When the band of the O-H stretch of hydrogen-bonded OH bonded to Mo (one mode per cell) at the reacting site after the step O-MoCl3(OH)* + H2O → O-MoCl2(OH)2* + HCl (earlier: MoCl5 binds at O-H and loses Cl as HCl, then H2O replaces the grafted group's Cl with OH, releasing HCl) on OH-terminated α-cristobalite SiO₂(101) with 4.9 single Si-OH groups per nm² (1.6 nm² supercell) is calculated with GGA-PBEsol (remark: such values missed their lab check in r2SCAN+rVV10; the product may have lower forms), the harm. freq. is 2653 cm⁻¹.